* aluminum tantalum niobium oxide (Al2TaNbO8) in Cm, monoclinic, Zn replacing Al (site 1 of 2), site fraction 1/8: DFT (r2SCAN) unit cell dimension a 12.24 angstrom, lattice constant b 3.777 angstrom, lattice constant c 6.486 angstrom, average nearest-neighbor distance at the 6-coordinate dopant site 2.027 angstrom, atomic volume change ΔΩ/Ω_0 1.189 %
* barium calcium tantalum oxide (BaCaTa2O6) in P4/mmm, tetragonal, neutral O-site vacancy (2-fold site), 30 atoms per supercell: hybrid DFT (HSE06) electronic density of states near the Fermi level (within about 0.4 eV) 0.181 states/eV per atom
* EuCdSn in P63mc, (10-10) surface, 4.2 Å film: DFT (PBEsol) nearest-neighbor distance averaged over all atoms 2.975 angstrom, vertical distance between the film's topmost and bottommost nuclei 2.676 angstrom, min. internuclear distance 2.777 angstrom
* intermetallic V6IrNi in Pm-3, cubic, Au replacing Ir, site fraction 1/4: DFT (PBEsol) electronic density of states near the Fermi level (within about 0.4 eV) 1.117 states/eV per atom
* YCu4P2 in P42/mnm, (001) surface, 9.4 Å film: r2SCAN+SOC work function Φ 3.95 eV
* AuSnAs in C2, (100) surface, 6.7 Å film: DFT (r2SCAN) nearest-neighbor distance averaged over all atoms 2.533 angstrom, vertical distance between the film's topmost and bottommost nuclei 4.420 angstrom, min. internuclear distance 2.464 angstrom
* aluminum diboride in P6/mmm, hexagonal, O replacing B, site fraction 1/36: BEEF-vdW electronic density of states near the Fermi level (within about 0.4 eV) 0.117 states/eV per atom
* intermetallic Ca3LaAl8 in R3m, rhombohedral, neutral Ca-site vacancy (next to 12 Al, 1 Ca and 3 La), 48 atoms per supercell, pure elements as reference: hybrid DFT (HSE06) (remark: doubtful: it includes the strain energy of another functional's geometry) E_form 1.80 eV
* scandium palladium oxide (Sc3PdO) in Cmcm, orthorhombic, N replacing O, site fraction 1/6: DFT (r2SCAN) electronic density of states near the Fermi level (within about 0.4 eV) 0.747 states/eV per atom
* vanadium tungsten nitride (V2W3N5) in P-6m2, hexagonal, Ti replacing vanadium, site fraction 1/8: DFT (r2SCAN) (remark: doubtful: the cells may differ in a second way, such as a distortion that only some of them made, so their differences needn't come from the stated change) electronic density of states near the Fermi level (within about 0.4 eV) 0.338 states/eV per atom
* V7Ir in I4/mmm, neutral V-on-Ir antisite, 32-atom cell: r2SCAN+rVV10+SOC electronic density of states near the Fermi level (within about 0.4 eV) 1.146 states/eV per atom
* Mg2Cd3S3Se2(11-20) in R3m, rhombohedral, 4.1 Å thick film: DFT (r2SCAN) electron affinity (EA) 3.46 eV